Computed values

With DFT (PBEsol), we obtain for tetragonal YZrSb (P4/nmm, tetragonal) a bulk modulus K of 90 GPa.
With SevenNet-l3i5 (machine-learned potential), we obtain for Cu4Fe2SiGeS8 (Pm) a GH of 24.69 GPa, a Hill Young's modulus EH of 66.93 GPa, an isotropic Poisson ratio (VRH) of 0.356, a speed of sound (longitudinal, polycrystalline) of 5.199 km/s, a S-wave velocity of the polycrystalline material of 2.461 km/s and a Debye characteristic temperature from elastic data of 312.2 K.
With rev-vdW-DF2, we obtain for hexagonal LaIrZn (P-6m2, hexagonal) an electronic DOS in a window of about ±0.2 eV centered on the Fermi energy of 0.493 states/eV per atom and a Fermi velocity averaged over the Fermi surface of 4.168 10⁵ m/s.
Calculations on orthorhombic InGa₄As₄Bi (Imm2, orthorhombic) with DFT (PBEsol) (remark: without LO-TO splitting) yield a highest optical phonon frequency at Γ of 251 1/cm.